DFT results

We ran HSE06 on SrMg2SnSi(100) [No. 107] (9.2-Å-thick slab) (remark: doubtful: it includes the strain energy of another functional's geometry) and found that its surface energy γ is 0.84 J/m2.

When the (001) surface of HfCoGe [Pnma] (14.2 Å film) is calculated with LDA (remark: doubtful: it includes the strain energy of another functional's geometry), the surface energy γ is 2.81 J/m2.

When Cd4ZnSTeSe3 [No. 5] is calculated with PBEsol, the hole conductivity effective mass (directional harmonic mean) is 0.167 m0 and the excess enthalpy over a mechanical mixture of Imm2 Cd4ZnSTe4 and Imm2 Cd4ZnSSe4 is 4.927 meV/atom.

We ran HSE06 on tantalum at the vanadium position (Ta_V) in zircon-type YVO4 (16.7% Ta substitution) and found that its unit cell dimension a is 7.145 Å, its unit-cell edge length c is 6.339 Å, its mean distance between the dopant and its 4 nearest neighbours is 1.835 Å and its volumetric strain based on volume per atom is 1.841 %.

When a neutral Y vacancy (next to 3 Mg, 12 Rh and 1 Y) in MgY3Rh8 [Cm] (36-atom cell, from the pure elements) is calculated with HSE06 (remark: doubtful: it includes the strain energy of another functional's geometry), the ΔEf is 3.80 eV.

We ran TM on an atomically thin sheet of Hf2SnS6 [No. 162] (1L) and found that its ionization potential is 6.67 eV.

When Ce substituting for Ba in Ruddlesden-Popper Ba2ZrO4 [I4/mmm] (1 in 10) is calculated with PBEsol+SOC (remark: doubtful: the moment doesn't fit the electron count, so bands are partly filled on this k-mesh), the total magnetization of the cell is 1.02 μ_B, the maximum local spin moment is 0.896 μ_B and the maximum absolute local orbital moment is 0.744 μ_B.

When Bi substituting for Ni in HNiOF [R3m] (1 in 7) is calculated with HSE06, the calculated largest spacing between adjacent energy levels near the Fermi level is 4.434 eV, the calculated E_LUMO − E_HOMO is 0.531 eV, the total magnetization of the cell is 11 μ_B and the maximum local spin moment is 1.699 μ_B.

When a neutral Pt-on-V antisite in V2Pt3 [I4/mmm] (25-atom cell) is calculated with HSE12s, the DOS near EF (about ±0.4 eV) is 0.592 states/eV per atom.

When an atomically thin sheet of beta-TeI (1L) is calculated with HSE06+D3(BJ), the calculated band gap Eg is 1.74 eV. In the lab, bulk TeI (β, C2/m) shows a band gap of 0.78 eV (single crystal, thermal gap from conductivity, electrical conductivity vs temperature).

When TiSiC2 [No. 156] is calculated with MACE-MPA-0+D3(BJ) (machine-learned potential), the C44 is 71.28 GPa, the polycrystalline Poisson's ratio ν (Hill average) is 0.330, the polycrystalline longitudinal elastic wave velocity vl is 8.666 km/s, the polycrystalline transverse sound velocity is 4.362 km/s and the Debye temperature derived from elastic moduli is 648.1 K.

When Ta substituting for Ti (site 2 of 2) in Ti3VC3 [Cmcm] (1 in 12) is calculated with r2SCAN+SOC, the DOS near EF (about ±0.4 eV) is 0.407 states/eV per atom.

We ran HSE06 on Cu2Al4AsPSe4 [No. 21] and found that its calculated band gap Eg is 1.95 eV.

When MnB4(010) [No. 58] (16.0-Å-thick slab) is calculated with HSE06 (remark: doubtful: it includes the strain energy of another functional's geometry), the surface energy γ is 4.07 J/m2.

We ran B1WC on stannite Cu2CdGeSe4 and found that its calculated E_LUMO − E_HOMO is 0.711 eV.

When MnP-type PdSn(110) (5.0-Å-thick slab) is calculated with PBEsol (remark: doubtful), the DOS near EF (about ±0.2 eV) is 0.333 states/eV per atom.